Calculated properties

At the ωB97X-D3(BJ) level, gaseous ScCp3 shows a dipole moment of 0.01 D.
At the rev-vdW-DF2 level, H–H bond cleavage (H2* → 2 H*) on Mo(110) at a Cp precoverage of 2.3 per nm² (1.75 nm² cell) (remark: this method missed its lab check on clean surfaces' barriers; an adsorbed state may be short-lived) shows an energy barrier for the surface reaction from the adsorbed initial state of 0.02 eV.
According to r2SCAN+rVV10, an unsupported (100) nanosheet comprising 5 cationic layers of c-ZrO2 (Fm-3m) (bare, held to its symmetry) (remark: not checked against measurements; keeps its phase only while its symmetry is held) has an E_surf (mean of both faces) of 2.0 J/m2, an energy with respect to the bulk monoclinic (P21/c) phase of 791.9 meV per cation, an excess energy over the most stable geometry identified for the same slab of 202 meV per cation and an absolute vacuum-level difference between the two surfaces of 0.00 eV.
At the r2SCAN level, the Mg_{Si}-Mg_{Si} complex in beta-silicon nitride (charge -2, C1 symmetry, local vibrational mode: the highest of 2 found about its light atoms, mostly of atoms other than the defect's Mg) (remark: the defect has a further local mode, which wasn't calculated; further local modes may be missing) shows a change in harmonic vibrational frequency upon ¹⁵N labeling of one ¹⁴N located 1.92 Å from the Mg of the defect of -24.5 1/cm.
According to optB88-vdW//rev-vdW-DF2, the Ni(CO)4/NiAl(110) adsorption system (Al/Ni-terminated, 2.1 C2H5/nm² preadsorbed) (0.94 nm² cell) (remark: the same calculation in rev-vdW-DF2 missed its lab check on clean surfaces; an adsorbed state may be short-lived) has an adsorption energy E_ads (negative = bound) of -1.55 eV.
At the r2SCAN with a full core hole level, an O atom (neighbours Ga at 1.84 Å (which has 4 O), Zn at 1.95 Å (5 O), Zn at 2.04 Å (4 O), In at 2.15 Å (6 O)) in amorphous InGaZnO_x (In/Ga/Zn molar ratio 3/1/2) (defect-free, quenched sample 2, rearranged to a lower form, 1 eV broadening, energy scale calibrated to ZnO's measured peak) (remark: such values missed their lab check; a learned potential made the glass) shows an O K-edge onset energy (σ = 0.25 Mb) of 532.65 eV, an E_centroid (O K-edge XAS, 528–548 eV) of 539.03 eV, an energy position of peak 1 of 3 in the O K-edge X-ray absorption near-edge structure of 534.8 eV, a photon energy of O K-edge absorption peak 2 of 3 of 539.0 eV and an O K-edge absorption peak energy (3rd of 3 peaks) of 544.4 eV.
At the PBE0-D3(BJ)/SMD//B3LYP-D4 level, water-induced Si–Si bond scission in the Si(SiH3)F2-SiH3 cluster model of silicon in aqueous solution (3 further explicit waters, in pure water, associative path) (remark: this method missed its lab check) shows a free energy of the pre-reaction complex with respect to the isolated reactants at 25 °C of 21.3 kJ mol⁻¹, a ΔG_TS1 vs. isolated reactants (Si–O bond making plus 2 H transfers, T = 25 °C) of 45.3 kJ mol⁻¹, a ΔG of the first intermediate (adduct) vs. separated reactants at 25 °C of 27.5 kJ mol⁻¹, a G(TS2) − G(separated reactants) for the Si–Si bond-breaking step at 25 °C of 77.0 kJ mol⁻¹, a G_rel of intermediate 2 after bond scission and attachment of a new group to the center (25 °C, reference: separated reactants) of 62.7 kJ mol⁻¹ and a G(product complex) − G(separated reactants) at 25 °C of -85.8 kJ mol⁻¹.
According to CCSD(T)//ωB97X-D3(BJ), the gas-phase reaction NbCl5 + N2H4 → Nb(NH2NH)Cl4 + HCl (remark: the same calculation in ωB97M-V missed its lab check on activation energies; its basis overbinds saddles with such heavy atoms, so the barrier is probably too low) has a TS enthalpy at 298 K relative to separated reactants (singlet pathway, step 1 of 2) of -17.6 kJ mol⁻¹.
At the LAK on r2SCAN geometries level, an In atom (bonded to 5 O; 2.83 Å from the defect) at an O vacancy (charge +2; the missing O was bonded to 4 In; nearest metals In at 2.5 Å, In at 2.6 Å, In at 2.6 Å, In at 2.8 Å and In at 3.3 Å) in amorphous In2O3 (remark: such values missed their lab check, which had only other elements; a learned potential made the glass) shows a quadrupole coupling constant C_Q of ¹¹⁵In of -240 MHz.
At the transition-state theory on r2SCAN+rVV10 level, one HF molecule in organosilicate glass (SiCOH) with one methyl group to three Si (modelled as Si30C10O55H30) (remark: not checked against measurements; the glass is a bond-switching model; may hold only below about 10^3 Pa; uncertain by an order of magnitude or more; a real film may be far more permeable; in some cells a lower path may be missing, or the gas only turns or shifts at the saddle) shows a log₁₀[P/(mol m⁻¹ s⁻¹ Pa⁻¹)] for the dilute gas at 25 °C, 5-cell median of -10.5.
According to harmonic transition-state theory on rev-vdW-DF2, the bond-breaking step CH4* → CH3* + hydrogen adatom on rhodium (111) with a preadsorbed CH density of 4.0 nm⁻² (1.01 nm² cell) (remark: this method missed its lab check on clean surfaces' barriers) has a decadic logarithm of the forward rate coefficient in s⁻¹ at 200 °C of 5.3, a decadic logarithm of the forward rate coefficient in s⁻¹ at 300 °C of 6.3, a decadic logarithm of the forward rate coefficient in s⁻¹ at 400 °C of 6.9, a log10(k_rev/s⁻¹) at 300 °C, per site at unit coverages of 8.6 and a log10 of the reactive sticking probability at 300 °C, assuming no blocking by the layer of -4.8.
According to HISS, oxygen vacancy (V_O) close to the interface between amorphous HfO2 and amorphous In2O3 (0.0 Å into the amorphous HfO2 from interface 1, total charge +1, reaction: H in the O vacancy → the vacancy + H on a nearby anion) (remark: one path at one site in one model; an end point may not be fully relaxed; may include a change elsewhere in the stack; more than one step, with one saddle converged; not checked against measurements) has an energy barrier from the initial state to the transition state of 2.35 eV.